SrCaTi2O6 (Pmc21), (010) surface by r²SCAN => IP 6.15 eV
NbTa3CaO11 (P6322) by r²SCAN => volume 12.9 A^3/atom
TiFe2O5 (P-1) by r²SCAN => mass per unit volume 4.37 g/cm^3, E_compound − E_competing phases 98 meV per atom, cohesive energy 5.73 eV per atom; vs measured: TiFe2O5 (pseudobrookite, Cmcm): density = 4.4 g/cm³
Ag2TlNa3O6 (C2/m) by r²SCAN => r2SCAN electronic dielectric constant 5.40
Zr2V2C3 (C2/m), dilute S solute by r²SCAN => enthalpy of solution of S substituting for C -1.32 eV, solution energy of S on the C site at saturation 2.21 eV, change in supercell volume on replacing one carbon atom with sulfur 9.8 Å3
Sn2Mn3Ge (P6/mmm) by r²SCAN => formation energy -0.02 eV per atom
HfBiSrKO6 (F-43m) by a fit to the RPA's screening (on r²SCAN's bands) => inverse screening length μ 1.39 Å⁻¹
Ni4Ge3Si (P21/m), (102) surface, no spin by r²SCAN => E_surf 1.62 J/m2
In2Ge2Te (R-3m) by HSE => computed Eg 0.00 eV
InRh3Mg2(151) surface (Cmmm) by r²SCAN => E_surf 1.84 J/m2
inverse spinel Ga2MgO4 (Imma), boron interstitial defect by r²SCAN (remark: may include the filling of a band) => binding energy (BE) of one additional B atom -3.94 eV
MnMgTe2 (P-4m2) by r²SCAN+U => modulus of rigidity (G) 13 GPa, Young's modulus E 36 GPa